Calculated properties

TaAu₂ [P6/mmm] | HSE06 | DOS near EF (about ±0.2 eV): 0.215 states/eV per atom | ⟨vF⟩: 8.501 10⁵ m/s
UNi₄In [F-43m] | r²SCAN | DOS near EF (about ±0.2 eV): 1.194 states/eV per atom | spin polarisation near the Fermi level: 32.78 % | max. atomic spin moment ms: 1.720 Bohr magnetons
MoNb₂C [Cmcm] | WC | DOS near EF (about ±0.2 eV): 0.686 states/eV per atom
La₄CoAg₂ [C2/m], at a pressure of 6 GPa | OFR2 | DOS near EF (about ±0.2 eV): 0.930 states/eV per atom
Zr₃IrCoNiAl₃ [P-6], under biaxial strain of +2.4% in the (0001) plane | r²SCAN | DOS near EF (about ±0.2 eV): 0.471 states/eV per atom | half-trace of the in-plane stress tensor (compression negative): 2.710 GPa
MnNi₅ [P-62m], under biaxial strain of -1.5% in the (0001) plane | HSE12s | DOS near EF (about ±0.2 eV): 0.311 states/eV per atom | spin polarisation near the Fermi level: -34.14 % | max. atomic spin moment ms: 4.334 Bohr magnetons
HfVMo₂N₄ [P3m1] | PBEsol (remark: doubtful: the average over energy may be far from the value at the Fermi level itself, and can even change the other way) | DOS near EF (about ±0.2 eV): 0.444 states/eV per atom
Ta2Co2Ag [P4/mbm] | LDA (VWN) | DOS near EF (about ±0.2 eV): 0.783 states/eV per atom
Co₃Ni₇ [Amm2], ε_[100] = +2%, uniaxial | PBEsol | DOS near EF (about ±0.2 eV): 1.284 states/eV per atom | spin polarisation near the Fermi level: -75.90 % | max. atomic spin moment ms: 1.700 Bohr magnetons | strain-induced change in total energy: 2.371 meV per atom | longitudinal stress in uniaxial tension (+) or compression (−): 3.887 GPa
CaMn₂NP [Cmcm] | WC | DOS near EF (about ±0.2 eV): 0.619 states/eV per atom | spin polarisation near the Fermi level: -21.59 % | max. atomic spin moment ms: 0.877 Bohr magnetons
FeCo₂Pt₅Ni₂ [P2/m] | optB86b-vdW | DOS near EF (about ±0.2 eV): 1.094 states/eV per atom | spin polarisation near the Fermi level: -53.55 % | max. atomic spin moment ms: 2.891 Bohr magnetons
potassium hexachlorotantalate(IV) (K₂TaCl₆) [Fm-3m], under biaxial strain of +0.5% in the (110) plane | PBEsol | DOS near EF (about ±0.2 eV): 0.897 states/eV per atom | strain-induced change in total energy: -0.100 meV per atom | half-trace of the in-plane stress tensor (compression negative): 0.165 GPa
VFe₃ [I4/mmm] | mBEEF (remark: doubtful) | DOS near EF (about ±0.2 eV): 0.481 states/eV per atom | ⟨vF⟩: 4.253 10⁵ m/s | spin polarisation near the Fermi level: -46.04 % | max. atomic spin moment ms: 2.671 Bohr magnetons
DyNi₂Pb [Fm-3m] | PBEsol | DOS near EF (about ±0.2 eV): 2.504 states/eV per atom | ⟨vF⟩: 1.142 10⁵ m/s | spin polarisation near the Fermi level: -72.39 % | max. atomic spin moment ms: 4.782 Bohr magnetons
La₆GeSb₂ [Amm2] | r²SCAN | DOS near EF (about ±0.2 eV): 1.043 states/eV per atom
Mg₅Au₃ [Cmmm] | HSE06 | DOS near EF (about ±0.2 eV): 0.233 states/eV per atom
Co₂NiIrAl₄ [Pmm2] | r²SCAN | DOS near EF (about ±0.2 eV): 0.281 states/eV per atom | spin polarisation near the Fermi level: 37.96 % | max. atomic spin moment ms: 0.927 Bohr magnetons
WV₂S₄Se₂ [P-6m2] | r2SCAN+D3(BJ) | DOS near EF (about ±0.2 eV): 0.234 states/eV per atom | spin polarisation near the Fermi level: -56.25 % | max. atomic spin moment ms: 1.026 Bohr magnetons
IrRhNiAg [Cmm2] | BLYP | DOS near EF (about ±0.2 eV): 1.451 states/eV per atom | ⟨vF⟩: 2.912 10⁵ m/s | spin polarisation near the Fermi level: -17.39 % | max. atomic spin moment ms: 0.571 Bohr magnetons
ZrTaGaC [P-3m1] | MS1 | DOS near EF (about ±0.2 eV): 0.272 states/eV per atom
Co4PtPd3 [R3m] | PBEsol | DOS near EF (about ±0.2 eV): 0.992 states/eV per atom | spin polarisation near the Fermi level: -57.22 % | max. atomic spin moment ms: 1.876 Bohr magnetons
Hf₆CuGa₂ [P-62m], at a pressure of 8 GPa | rMS-RPBEl | DOS near EF (about ±0.2 eV): 0.909 states/eV per atom
Ca₅PdAg₄ [P4/mmm], +1% uniaxial deformation along [100], cell otherwise fixed | HSE06 | DOS near EF (about ±0.2 eV): 0.464 states/eV per atom | strain-induced change in total energy: 0.496 meV per atom | longitudinal stress in uniaxial tension (+) or compression (−): 0.621 GPa
Mn₆GaGe [P4/mmm] | HSEsol | DOS near EF (about ±0.2 eV): 0.358 states/eV per atom | spin polarisation near the Fermi level: 20.47 % | max. atomic spin moment ms: 4.436 Bohr magnetons
Co₃AgAl₄ [P3m1] | LDA | DOS near EF (about ±0.2 eV): 0.874 states/eV per atom | spin polarisation near the Fermi level: -38.37 % | max. atomic spin moment ms: 1.334 Bohr magnetons
Cr₃Sn [Pm-3n] | mTASK | DOS near EF (about ±0.2 eV): 0.854 states/eV per atom
Ti5Co3 [P4/mmm], at 6 GPa | r²SCAN | DOS near EF (about ±0.2 eV): 0.683 states/eV per atom | spin polarisation near the Fermi level: 19.38 % | max. atomic spin moment ms: 1.251 Bohr magnetons
4H-elemental silver, ε_[11-20] = +1%, uniaxial | PBEsol+SOC | DOS near EF (about ±0.2 eV): 0.279 states/eV per atom | ⟨vF⟩: 13.47 10⁵ m/s
TaNbN [Cm], +0.75% biaxial strain in the (001) plane | PBEsol | DOS near EF (about ±0.2 eV): 0.367 states/eV per atom | half-trace of the in-plane stress tensor (compression negative): 3.387 GPa
UIrGa₅ [P4/mmm], ε_[100] = +1.5%, uniaxial | HSE12+SOC | DOS near EF (about ±0.2 eV): 0.348 states/eV per atom
MgRuAl [Amm2] | vdW-DF3-opt1 | DOS near EF (about ±0.2 eV): 0.377 states/eV per atom
W₂Co₃PtNi₂ [Pmm2], ε_[001] = -0.75%, uniaxial | r²SCAN | DOS near EF (about ±0.2 eV): 0.731 states/eV per atom | strain-induced change in total energy: 0.609 meV per atom | longitudinal stress in uniaxial tension (+) or compression (−): -2.018 GPa